Calculated properties

We ran r²SCAN on HfZrSn (#189) and found that its average DOS within approximately ±0.2 eV of the Fermi level is 0.473 states/eV per atom.

When WSi(1 1 0) (#129) (11.2 Å film) is calculated with rev-vdW-DF2 (remark: doubtful: it includes the strain energy of another functional's geometry), the surface energy per unit area is 2.62 J m-2.

We ran PET-MAD-S 1.6 (machine-learned potential) on a Pt$_\text{Ge}^{0}$ center (site 1 of 3) in Ca$_2$Pt$_3$AgGe$_4$ (#115) (30-atom cell, from the pure elements) and found that its E$_{form}$ is 0.31 eV.

When Sr$_2$CaAg$_3$(10-10) (#164) (9.3 Å film) is calculated with HSE, the E$_{vac}$ − E$_F$ is 2.72 eV.

When BaCaNi$_4$Ge$_2$ (#187) is calculated with r²SCAN, the volume per atom is 18.9 A^3/atom.

We ran PBEsol+D3(BJ) on beta-KBH$_4$ and found that its theoretical bandgap energy is 6.05 eV.

When LaSnBi$_2$ (#12) is calculated with GGA-PBEsol, the average DOS within approximately ±0.4 eV of the Fermi level is 0.616 states/eV per atom.

We ran HSE on InGa$_4$P$_4$Sb(1 0 0) (#44) (6.0 Å film) and found that its electron affinity (EA) is 4.56 eV.